Simulation summary

| crystal | space group | system | theory | remark | result |
|---|---|---|---|---|---|
| reaction NiCp(NO)* → Ni(NO)* + (Cp)* on Al/Ni-terminated NiAl(110) precovered with 2.1 CH3CH(CH2)CH3 per nm² | - | 0.94 nm² cell | rev-vdW-DF2 | this method missed its lab check on clean surfaces' barriers; a lower path may have been missed; DFT didn't follow the whole path | activation barrier from the adsorbed reactant 2.37 eV; energy of the transition state relative to the gas-phase reactant 0.06 eV |
| α-cristobalite SiO2(101) with 4.9 single silanols per nm² | - | band of the Hf-O stretch of OH bonded to Hf (mixed with the bend of OH bonded to Hf; the 2nd highest in wavenumber of 3 such; one mode per cell) at the reacting site before the step Hf-O-H* + TiCl4 → Hf-O-TiCl3* + HCl (earlier: HfCl4 binds at O-H and loses Cl as HCl, then H2O replaces the grafted group's Cl with OH, releasing HCl (three times)), 1.6 nm² cell | PBEsol | - | mean length of the stretching bonds 1.993 Å |
| interstitial H near the interface of amorphous Al2O3 on ZnO(11-20) | - | 2.3 Å into the ZnO from interface 1, bonded to 1 O at charge +1, bonded to 2 Zn at charge -1 | HSE06 | one site in one model; a metastable level; this method missed its lab check; includes rebonding | vertical level above valence band of ZnO (charge 0 to -1) 3.05 eV; relaxation energy after the vertical transition (charge 0 to -1) 1.51 eV; vertical level above valence band of ZnO (charge -1 to 0) 0.42 eV; relaxation energy after the vertical transition (charge -1 to 0) 1.12 eV; mass-weighted displacement ΔQ between the charge states (0/-1) 6.9 amu^½ Å |
| B3-type Al0.75Sc0.25N with cation-site occupancies of 8.33% Ca and 8.33% Hf | - | stress-free, one quasi-random Al28Sc12Hf4Ca4N48 cell | PBEsol | not checked against measurements | energy relative to the wurtzite phase 118.2 meV per formula unit |
| MFM capacitor of tetragonal (P4mm) PbTiO3 (001) with its VN(001) top and bottom electrodes shorted | - | 16 cation planes thick, ending in TiO2 below and PbO above, rock-salt VN strained to fit the film, abrupt single-domain model | RPBE on r²SCAN+rVV10 geometries | not checked against measurements; the electrode is strained by up to 5.3% | energy difference between the polarities (polarized up minus down) -0.24 J/m² |
| alpha-Al2O3 | R-3c | manganese interstitial, charge +3, 2 unpaired electrons, no free-carrier scattering, 1e20 defects/cm³, averaged over directions | PBEsol (partly with r²SCAN force constants) + T-matrix and Boltzmann transport | the same calculation in r2SCAN missed its lab check on dopants that give free carriers; the defect's scattering is probably a little low; leaves out scattering by the defect's spin or reorientation | lattice thermal conductivity at 300 K (free paths limited by boundaries to 20 nm) 9.61 W/(m K); lattice thermal conductivity at 300 K (free paths limited by boundaries to 100 nm) 14.9 W/(m K); lattice thermal conductivity at 300 K (free paths limited by boundaries to 1000 nm) 22.0 W/(m K) |
| hydrogen-terminated Ge(111) surface | - | reaction H* + H* → H2(g) (recombinative desorption) at two neighbouring top atoms (Ge-H and Sn-H), 1.25 nm² cell | transition-state theory on r²SCAN+rVV10 | this method missed its lab check on barriers | log10 of the rate constant of crossing the barrier in s⁻¹ (300 °C) 1.1; log10 of the rate constant of crossing the barrier in s⁻¹ (400 °C) 2.9; log10 of the rate constant of crossing the barrier in s⁻¹ (500 °C) 4.2 |
| GaN | - | defect pair of a germanium dopant on a gallium site and a nitrogen vacancy, net spin 1 μB at charge +1 and 0 μB at charge 0 | DD-r²SCAN | such values missed their lab check | emission width at 0 K (hole capture at charge 0) 0.38 eV |
| monoclinic HfO2 | P2_1/c | defect pair of an indium dopant on a hafnium site and a tin dopant on a hafnium site, charge -1 | r2SCAN | such values missed their lab check | initial-state O 1s binding-energy shift from the perfect crystal (mean over 2 atoms 3.1 Å from the defect's centre) -0.46 eV; initial-state O 1s binding-energy shift from the perfect crystal (one atom 3.3 Å from the defect's centre, the lower in value of 2 sorts there) -0.38 eV; initial-state O 1s binding-energy shift from the perfect crystal (one atom 3.3 Å from the defect's centre, the higher in value of 2 sorts there) -0.06 eV; initial-state O 1s binding-energy shift from the perfect crystal (one atom 3.5 Å from the defect's centre) -0.05 eV; initial-state O 1s binding-energy shift from the perfect crystal (one atom 3.6 Å from the defect's centre) -0.44 eV |
| Ga2O3 with an amorphous structure | - | Ga atom (bonded to 4 O; 2.66 Å from the defect) at an O vacancy holding one H (charge -1; as H on metal; the missing O was bonded to 3 Ga; nearest metals Ga at 2.0 Å, Ga at 2.0 Å, Ga at 2.6 Å, Ga at 2.7 Å and Ga at 3.0 Å) | r2SCAN | such values missed their lab check; a learned potential made the glass; metals trap two of the electrons | quadrupole coupling C_Q of ⁷¹Ga 9.3 MHz; field-gradient asymmetry η 0.64 |
| Cu | Fm-3m | (100) cleavage through a layer of substitutional Li on Cu sites, 3.92 Li per nm² or 1 per 4 primitive cells of the plane, neutral cell, cut between atomic planes 1.79 Å apart | RPBE on rescaled r²SCAN geometries | the same calculation in r2SCAN missed its lab check | change in the relaxed work of separation per Li atom (its segregation energy from the crystal to the new surface, negative if it embrittles) -0.41 eV; relative change in the relaxed work of separation (from the pure crystal's) -9.7 % |
| Si | - | defect pair of tellurium at a substitutional site and an oxygen interstitial, net spin 0 μB at charge +2 and 1 μB at charge +1 | DD-r²SCAN | such barriers missed their lab check, and real ones can be far lower | Marcus capture barrier (electron capture at charge +2) 1.02 eV; classical capture barrier from the configuration-coordinate curves (hole capture at charge +1) 2.50 eV |
| loss of one O atom from adsorbed CO2 to the Ir(211) surface, leaving CO* and O*, at an oxygen precoverage of 9.1 atoms per nm² | - | 1.09 nm² cell | harmonic transition-state theory on rev-vdW-DF2 | this method missed its lab check on clean surfaces' barriers; the layer has a lower arrangement that the search missed; the layer rearranges into a higher form than its reference, and a lower one may exist; the search may have missed a lower arrangement of the layer | log10 of the forward rate constant in s⁻¹ (200 °C) -2.5; log10 of the forward rate constant in s⁻¹ (300 °C) -0.3; log10 of the forward rate constant in s⁻¹ (400 °C) 1.2; log10 of the reaction probability per collision from the gas (300 °C, if the layer doesn't block it) -12.2 |
| NiSi(010) (clean surface, Pnma indexing, b = shortest axis) | - | Cl atom (in Cl3Ta; bonded to Ta) of reacted TaCl5 (split into Cl3Ta (on Ni and Si) and 2 × Cl (on Si)), coverage 0.89 per nm² | r²SCAN ΔSCF on r²SCAN+rVV10 geometries | not checked against measurements; the thin slab distorts; the surface is metastable, as it has a lower form; other products may be lower | core-level Cl 2p3/2 binding-energy shift (relative to Cl bonded to Ta in gaseous TaCl5, a mean over 5 such atoms, after adding the adsorbate-free surface's work function) -2.49 eV; initial-state part of the Cl 2p3/2 shift (relative to Cl bonded to Ta in gaseous TaCl5, a mean over 5 such atoms, after adding the adsorbate-free surface's work function) -0.38 eV; final-state (screening) part of the Cl 2p3/2 shift (relative to Cl bonded to Ta in gaseous TaCl5, a mean over 5 such atoms, after adding the adsorbate-free surface's work function) -2.11 eV |
| monoclinic ZrO2 | P2_1/c | defect pair of a calcium dopant on a zirconium site and a chlorine dopant on an oxygen site, charge -2, spin 1/2, on the O site with 3 Zr at a mean 2.09 Å, about C1 symmetry, nucleus: Zr with 7 O at 2.06 to 2.29 Å, 5.56 Å from the atom with the most spin | HSE06 | hardly checked against measurements for such a metal; the orbital term is left out, and may be large; the isotropic part lacks core polarization | axial ⁹¹Zr hyperfine coupling b (A∥ = a + 2b) 0.33 MHz |
| B solute at the Σ11 (113)/[1-10] symmetrical tilt grain boundary of bcc W | - | one solute atom per 1.00 nm² | r2SCAN | only its sign was checked against measurements | Rice-Wang change in the work of separation per solute atom (negative if embrittling) (solute at its most stable site on either fracture surface) 0.60 eV; change in the work of separation per area (solute at its most stable site on either fracture surface) 0.10 J/m² |
| 4H-SiC | P6_3mc | defect pair of a chlorine dopant on a carbon site and a nitrogen dopant on a carbon site, 4H polytype, charge +1, spin 1/2, on the hexagonal site of C and the hexagonal site of C, about C1 symmetry, nucleus: Si with 3 C at 1.83 Å, 1 Cl at 2.43 Å and 2 Si at 2.64 Å, with the most spin | HSE06 | the isotropic part lacks core polarization | principal ²⁹Si hyperfine value (smallest in size) -48.8 MHz; principal ²⁹Si hyperfine value (middle in size) -48.8 MHz; principal ²⁹Si hyperfine value (largest in size) -181 MHz |
| bare Au(111) | - | etch step CF4(g) → CF3 (on 1 Au) + F (on 3 Au) (CF4 breaking its C-F bond), 1.16 nm² cell | r²SCAN+rVV10 | - | Bader charge of the reacting Au atom at the transition state 0.12 e; Bader charge of the reacting C atom at the transition state 2.10 e; Bader charge of the reacting F atom at the transition state -0.65 e |
| amorphous-phase Zr2Al2O7 | - | reaction Zr-O + HBr → Zr-Br + H-O of one molecule with one Zr-O bond, at one 2.11 Å bond picked as typical, with the attacked Zr bonded to 7 O, and the leaving O to 1 Al and 2 Zr at angles of 107° and 115° to the bond | r²SCAN+rVV10 | a learned potential made the glass; other bonds change too; the molecule falls apart with no barrier; the attacked bond doesn't fully break | zero-point correction to the reaction energy (from the free gas and the empty glass) 0.12 eV |
| bare hexagonal La2O3(0001) | - | F atom (bonded to 2 La of the surface) of reacted F2 (split into 2 × F (on La)), coverage 0.83 per nm² | PBEsol ΔSCF on r²SCAN+rVV10 geometries | not checked against measurements; other products may be lower; a little less sure, as it converged slowly | core-level F 1s binding-energy shift (relative to F bonded to F in gaseous F2) -8.54 eV |
| CoSi2 | Fm-3m | (111) cleavage through a layer of substitutional Ti on Co sites, fluorite-type structure, 2.05 Ti per nm² or 1 per 4 primitive cells of the plane, neutral cell, cut between atomic planes 1.53 Å apart, with Si outermost on both sides, with Ti on the relaxed surface after cleaving | r2SCAN | - | Bader charge of Ti 1.26 e; shortest Ti-Si distance 2.534 Å; height of Ti above the outermost host atom -0.32 Å |
| N adatom on Ag(100) | - | - | transition-state theory on PBEsol with r²SCAN+rVV10's prefactor | the same calculation in r2SCAN+rVV10 missed its lab check on barriers | rate per path of hopping in the easiest direction (25 °C) 1.3e-06 s⁻¹; rate per path of hopping in the easiest direction (100 °C) 0.0073 s⁻¹; rate per path of hopping in the easiest direction (250 °C) 130 s⁻¹; rate per path of hopping in the easiest direction (400 °C) 31000 s⁻¹ |
| amorphous Ga-Zn mixed oxide with a molar Ga-to-Zn ratio of 5:1 | - | Ga atom (bonded to 4 O at 1.77 to 1.88 Å), defect-free, quenched sample 7 | LAK on r²SCAN geometries | such values missed their lab check; a learned potential made the glass | quadrupole coupling C_Q of ⁷¹Ga -21.0 MHz |
| bare Ru(0001) | - | band of the symmetric Ru-F stretch of F bonded to three Ru (one mode per cell) at the reacting site before the step F* + SiF3* → SiF4 (earlier: SiF4 dissociates at its bond to F), 1.0 nm² cell | r²SCAN+rVV10 | such values missed their lab check in r2SCAN+rVV10 | harmonic wavenumber 382 cm-1 |